crystal; system; theory; remark; result
Y2O3(111) (bixbyite, Ia-3, fluorinated surface, 3.1 F/nm²); reaction YH2* + F* + SiH4(g) → YH3* + SiH3F(g) at a top Y atom (originally bonded to 3 O and 3 F), 1.94 nm² cell; HSE06-D3(BJ)//r2SCAN+rVV10; not checked against measurements; energy of reaction for ligand uptake 1.24 eV
one adsorbed Sb atom on an Al(100) substrate; -; r2SCAN+rVV10; not checked against measurements; adatom binding energy relative to the free atom (negative = bound) -3.700 eV
a-GeSe2; one CO2 molecule, at one cell's bottleneck, centred 2.62 Å from the nearest atom of the undisturbed glass, closest contact O to Se 2.85 Å; transition-state theory on r2SCAN+rVV10; "not checked against measurements; a learned potential made the glass; the top is approximate, as no saddle converged; uncertain by an order of magnitude or more; a real film may be far more permeable"; "log10 permeability coefficient (mol m⁻¹ s⁻¹ Pa⁻¹) for that cell at 200 °C, dilute gas -17.4; log10 permeability coefficient (mol m⁻¹ s⁻¹ Pa⁻¹) for that cell at 400 °C, dilute gas -16.6"
baddeleyite-type HfO2; pair made of S substituting for O and Sn substituting for Hf, in its lowest form at each charge; HSE06; not checked against measurements; "relaxation volume in charge state +2 with the Fermi level at the valence band maximum 6.6 Å3; relaxation volume ΔV_rel of the +2 charge state, Fermi energy at the conduction band edge 6.7 Å3; formation energy shift per percent of tensile biaxial (001) strain, q = +2, at EF = EV -163 meV/%; ∂E_form/∂ε for [100] uniaxial loading with free lateral relaxation, tensile strain positive, charge +2, Fermi energy at the VBM 3 meV/%"